Q: What does PBEsol give for fcc Rh symmetric tilt Σ5 (210)/[001] GB with F solute (one solute atom per 0.81 nm²) (remark: only its sign in r2SCAN was checked against measurements)?
A: The change in Griffith work of interfacial separation per solute atom (Rice-Wang, negative if embrittling), solute kept at the site where cleavage finds it is -2.99 eV.

Task: estimate the scalar-relativistic MP2 result for the N–Ta pair (neutral atoms, isolated) (lowest electronic state found, relative to the separate atoms) (remark: not checked against measurements; lacks spin-orbit coupling, which matters here).
Answer: E_int at R = 1.4 Å -3.895 eV and E_int at R = 1.5 Å -6.325 eV

Task: estimate the r²SCAN+rVV10 result for Sn-doped antipolar o-HfO₂ (Pbca) with Sn on 6.25% of cation sites and 1.56% of O sites vacant without charge compensation (stress-free, one quasi-random Hf30Sn2O63 cell).
Answer: V per cation 32.91 Å^3

Task: estimate the r2SCAN result for an O atom (bonded to 2 Ga and 1 Zn; 2.62 Å from the defect) at an O vacancy holding one H (charge -1; as H on metal; the missing O was bonded to 1 Ga and 2 Zn; nearest metals Zn at 1.6 Å, Ga at 1.7 Å, Zn at 2.1 Å, Zn at 2.8 Å and Zn at 3.7 Å) in amorphous InGaZnO4 of low density (5.24 g/cm³) (remark: such values missed their lab check; a learned potential made the glass; it may ionize in a larger cell; metals trap two of the electrons, and in HSE06 such forms are almost never as stable as charge +1; the sign means little, as η is near 1).
Answer: C_Q(¹⁷O) -5.26 MHz and electric-field-gradient (EFG) asymmetry η 1

Task: estimate the rev-vdW-DF2 result for Ag dopant at the coincidence-site-lattice interface between Cu(111) and two stacked graphene sheets (one solute atom per 0.66 nm², matched at 12:13 surface cells, rotated by 16.1°, graphene strained by -1.5% and -1.5%) (remark: the same calculation in r2SCAN missed its lab check; an idealized interface, with no sites tried inside the graphene).
Answer: Rice-Wang strengthening energy per solute atom (positive = strengthening, negative = embrittling), solute remaining on the Cu surface -0.02 eV

Q: What does rev-vdW-DF2 give for the reaction cyclo[CH2CH2CH2CHCHCH]* → chd* + H* on Ru(10-15) (chd: 1,3-cyclohexadiene)?
A: The length of the breaking C-H bond in the transition state is 1.50 Å, the magnitude of the imaginary vibrational wavenumber at the saddle point, slab kept rigid is 784 cm^-1, the q_ads(TS), net Bader charge is -0.24 e and the ZPE difference between transition state and initial state is -0.14 eV.

Q: What does ωB97M-V without VV10//ωB97X-D3(BJ) give for gaseous PMe2(NHMe) (name: dimethyl(methylamino)phosphine) (remark: not checked against measurements)?
A: The isotropic static electronic polarizability is 11.2 Å^3.

Task: estimate the r²SCAN+rVV10 result for Bi_3 on clean AlN(101̄0) (lowest heaped or upright form).
Answer: minimum intra-cluster Bi-Bi bond length 2.86 Å, minimum distance to surface N atoms 2.24 Å, sum of the Bader charges of the cluster atoms -0.16 e, cluster net spin magnetic moment from Hirshfeld analysis 0.8 μ_B and E_adh (vs. isolated cluster at its as-adsorbed geometry, positive if bound) 3.21 eV

Q: What does transition-state theory on PBEsol give for a Cu monomer on Ir(110) (remark: the same calculation in r2SCAN+rVV10 missed its lab check on barriers)?
A: The rate constant k_hop(25 °C) per path, second easiest direction is 1.3e-09 s⁻¹, the rate constant k_hop(100 °C) per path, second easiest direction is 2.7e-05 s⁻¹, the rate constant k_hop(250 °C) per path, second easiest direction is 2.2 s⁻¹ and the rate constant k_hop(400 °C) per path, second easiest direction is 1200 s⁻¹.

Q: What does harmonic transition-state theory on rev-vdW-DF2 give for the reaction cyclo[CH(SiH2)CHCHCHCH]* → (Cp)* + SiH2* on Si-terminated NiSi2(111) (remark: this method missed its lab check on barriers)?
A: The log10 k_f(200 °C) in s⁻¹ is 1.7, the log10 k_f(300 °C) in s⁻¹ is 4.0, the log10 k_f(400 °C) in s⁻¹ is 5.6 and the base-10 logarithm of the per-site reverse rate constant in s⁻¹ at 300 °C and unit coverages is 5.3.

Q: What does r²SCAN-D4//ωB97X-D3(BJ) give for the gas-phase dipolar dissociation e⁻ + InBr₃(C₂H₄) → InBr₃⁻ + C₂H₄⁺ + e⁻ (remark: not checked against measurements)?
A: The thermochemical threshold at 0 K is 8.16 eV.

Q: What does r²SCAN+rVV10//rev-vdW-DF2 give for Al(CH₃)₃ on the mixed aluminum/iridium-terminated IrAl (110) surface (remark: the same calculation in rev-vdW-DF2 missed its lab check on binding energies; a bond is so stretched that an adsorbate may be little more than its pieces; some starts fell apart, so it may be short-lived)?
A: The ΔG_ads (harmonic approximation, 200 °C, 10 Pa) is -0.72 eV, the ΔG_ads (harmonic approximation, 300 °C, 10 Pa) is -0.46 eV and the ΔG_ads (harmonic approximation, 400 °C, 10 Pa) is -0.19 eV.

Q: What does r²SCAN+rVV10//rev-vdW-DF2 give for Cl adsorbed on the Co/Si-terminated CoSi(100) surface with 16.6 preadsorbed Si atoms per nm² (1.56 nm² cell) (remark: the same calculation in rev-vdW-DF2 missed its lab check on clean surfaces; the surface itself rearranges; the layer rearranges into a lower form than its reference; the slab's lower magnetic state isn't used; the clean surface's cell may differ in width)?
A: The shift in adsorption energy vs. the clean surface (positive if weaker) is -0.77 eV.

Q: What does CCSD(T)//PBE0-D3(BJ) give for the gas-phase reaction Zr(nBu)Cl3 → ZrHCl3 + C4H8 (C4H8: 1-butene) (remark: not checked against measurements; the saddle lies below the separated products)?
A: The single-step barrier height in enthalpy at 298 K is 107.7 kJ/mol.

Task: estimate the r²SCAN + T-matrix and Boltzmann transport result for a Ge dopant on a B site in BN in #216 (charge +1, no free-carrier scattering, 1e20 defects/cm³) (remark: this method missed its lab check on dopants that give free carriers; the defect's scattering is probably a little low).
Answer: lattice thermal conductivity κ_L at 200 K 511 W/mK, lattice thermal conductivity κ_L at 400 K 309 W/mK and lattice thermal conductivity κ_L at 600 K 262 W/mK

Q: What does r²SCAN+rVV10 give for the reaction Si-C + HBr → Si-Br + H-C of one molecule with one Si-C bond in H-containing amorphous SiBCN (8 at.% H, simulated as Si₂₈B₂₄N₅₄C₈H₁₀) (at one 1.93 Å bond picked for a low transition state, with the attacked Si bonded to 3 N and 1 C, and the leaving C to 2 B and 2 Si at angles of 95°, 112° and 129° to the bond) (remark: this method missed its lab check on reaction energies; the glass is a bond-switching model; this glass's gap and easiest reactions may be those of defects)?
A: The energy of the product minus that of the free molecule plus the empty glass is -0.39 eV.

Task: estimate the rev-vdW-DF2 result for Ta on W's site beside a vacancy of S in free-standing monolayer 2H-WS2 (remark: such values missed their lab check).
Answer: (−/0) CTL above the VBM 0.49 eV, (−/0) CTL below the CBM 1.38 eV and ε(0/-1) − E_vac -5.44 eV

Task: estimate the r²SCAN + spin-orbit coupling + Boltzmann transport with a constant mean free path result for Rb₂Au₃ in #71 (r2SCAN structure, axes a < b < c) (remark: the same calculation in r2SCAN missed its lab check; so anisotropic that a polycrystal's value can lie far from the mean).
Answer: ordinary R_H (B ∥ a, B → 0, 295 K) -6.37 ×10⁻¹⁰ m³/C, ordinary low-field Hall coefficient R_H for B ∥ b at 295 K (negative for electrons) -5.92 ×10⁻¹⁰ m³/C, R_H (ordinary, B → 0, B ∥ c, T = 295 K, negative if electron-like) 1.57 ×10⁻¹⁰ m³/C and ordinary ⟨R_H⟩ (295 K, B → 0, orientation average) -3.58 ×10⁻¹⁰ m³/C

Task: estimate the PBEsol result for Pca2₁ Hf₀.₅Zr₀.₅O₂ with 6.25% Ca on cation sites, compensated by vacancies on 3.12% of O sites ((111) film at +2% biaxial strain, one quasi-random Hf15Zr15Ca2O62 cell) (remark: not checked against measurements).
Answer: mean static relative permittivity at constant strain 27.9, out-of-plane static dielectric constant at fixed strain 28.3, direction-averaged optical permittivity 5.17, static dielectric constant for E ∥ a (long axis), clamped cell 23.4, strain-clamped static dielectric constant ε_bb 28.8 and static dielectric constant parallel to the polarization axis c at constant strain 31.4

Q: What does HSE06 ΔSCF on r²SCAN geometries give for an O atom (neighbours Ga at 1.85 Å (which has 4 O), Zn at 1.91 Å (4 O), Zn at 1.93 Å (4 O)) in amorphous gallium zinc oxide with an atomic Ga:Zn ratio of 1:5 (defect-free, quenched sample 2) (remark: not checked against measurements; a learned potential made the glass)?
A: The O 1s core-level shift (CLS) from the mean O binding energy in the pristine film is -0.12 eV.

Task: estimate the r2SCAN result for Ru at the [11̄0]-tilt Σ3 (112) coherent twin boundary in body-centered cubic Mo (1.37 solute atoms per nm²) (remark: this method missed its lab check).
Answer: solute segregation energy from its most stable site in bulk Mo to the most favourable segregation site (negative for exothermic segregation) -0.43 eV

Task: estimate the r²SCAN+rVV10//rev-vdW-DF2 result for CCCHO* → CHCC* + O* on Cu(111) (remark: not checked against measurements).
Answer: energy of reaction with all species adsorbed separately 0.45 eV

Q: What does r²SCAN+rVV10 with HSE06 band edges give for a Ni dopant on an Al site in zinc-blende AlSb (remark: this method missed its lab check on levels)?
A: The ZPL (e⁻ capture at q = 0) is 1.17 eV, the Franck–Condon shift for electron capture at charge 0 is 0.17 eV, the mean phonon energy ħω for electron capture at q = 0 is 24 meV, the lower bound on the electron–phonon coupling strength (Huang–Rhys S) for electron capture at defect charge 0 is 6.8, the classical barrier for nonradiative electron capture in the 0 charge state is 1.52 eV and the luminescence band width at 300 K for capture of an electron by the defect with charge 0 is 0.23 eV.

Q: What does r2SCAN give for defect complex of an oxygen vacancy and an added hydrogen atom near the a-Al₂O₃/a-InGaZnO₄ heterointerface (1.5 Å into the amorphous InGaZnO4 from interface 1) (remark: one site in one model; one charge is only metastable; the glass itself may hold the carrier; the passivant doesn't stay bonded at the defect; a nearby site is lower; a lower state of another sort isn't counted; the same calculation in HSE06 missed its lab check)?
A: The (+3/+1) charge transition level above the VBM of amorphous InGaZnO₄ is 1.71 eV.

Q: What does r²SCAN+rVV10 give for C5Me5H adsorbed on hydroxylated α-Al2O3(0001), with 15.3 bridging OH per nm² (coverage 0.73 per nm², intact) (remark: not checked against measurements)?
A: The binding energy to the surface (negative if bound) is -1.00 eV.

Q: What does HSE06 (relaxed in HSE06) give for O at an interstitial site in amorphous In-Ga-Zn oxide (In:Ga:Zn = 1:2:1 at. ratio) (at a site where it rests at charge 0 as a peroxide ion, with O bonded to Zn at 2.04 Å, Zn at 2.04 Å, Zn at 2.05 Å, and O bonded to Ga at 2.01 Å, In at 2.20 Å, Fermi level at the conduction band minimum, against ½O2) (remark: a learned potential made the glass; not checked against measurements, and a related check on crystals missed; one site in one model)?
A: The defect formation energy E^f[X^q] for q = 0 is 0.77 eV and the defect formation energy E^f[X^q] for q = -1 is 0.12 eV.

Task: estimate the transition-state theory on rev-vdW-DF2//r²SCAN+rVV10 result for tetrakis(dimethylamido)hafnium adsorbed on a full inhibitor layer of (dimethylamino)trimethylsilane (bound by SiMe3(NMe2) + H* → SiC3H9* + C2H7N; 2.5 per nm²), less one molecule per cell, on amorphous HfO₂ with 6.7 OH per 100 Å² of surface (1.19 nm² cell) (remark: not checked against measurements; one patch of a glass that a learned potential made; with estimated vibrations).
Answer: Arrhenius E_des for intact molecular desorption at 250 °C 0.79 eV, lg(k_des/s⁻¹), molecular desorption, T = 150 °C 9.7, lg(k_des/s⁻¹), molecular desorption, T = 250 °C 11.5 and lg(k_des/s⁻¹), molecular desorption, T = 350 °C 12.7

Q: What does PBEsol on r²SCAN geometries give for interstitial Mo in amorphous Zn₂SiO₄ (charge +3, Fermi level at mid-gap, mean over cells' lowest sites) (remark: not checked against measurements; a learned potential made the glass)?
A: The dissolution energy relative to bulk Mo is 0.32 eV and the solution energy relative to a free Mo atom is -6.79 eV.

Q: What does PBE0-D3(BJ)//ωB97X-D3(BJ) give for the gas-phase ion-pair formation e⁻ + SiF3(NH2) → SiF2(NH2)⁺ + F⁻ + e⁻ (remark: not checked against measurements)?
A: The thermochemical threshold at 0 K is 11.18 eV.

Q: What does HSE06 on r²SCAN geometries give for a Zn atom (bonded to 5 O; 3.70 Å from the defect) at an O vacancy holding one H (charge +1; as H on metal; the missing O was bonded to 1 In and 2 Ga; nearest metals Ga at 1.9 Å, Ga at 1.9 Å, In at 2.7 Å, Zn at 3.4 Å and In at 3.5 Å) in amorphous In-Ga-Zn oxide (In:Ga:Zn = 1:3:2) (remark: such values missed their lab check; a learned potential made the glass)?
A: The QCC C_Q for Zn-67 is -32.0 MHz.

Task: estimate the r²SCAN-D4/SMD//B3LYP-D4 with 12 explicit outer waters result for the aqueous equilibrium [ZnCl2(H2O)2] ⇌ [ZnCl2(OH)(H2O)]⁻ + H⁺ (remark: the same calculation in ωB97M-V/SMD missed its lab check; the method's mean absolute error on like measurements is 2.6 log units).
Answer: acid dissociation exponent at 25 °C 6.7

Q: What does PBE0-D3(BJ)//ωB97X-D3(BJ) give for gaseous Co(MeCp)(CO) (name: carbonyl(methylcyclopentadienyl)cobalt) (remark: the singlet is spin-contaminated, so the true gap is probably about twice this)?
A: The relative electronic energy of the singlet (triplet = 0) is 0.52 eV.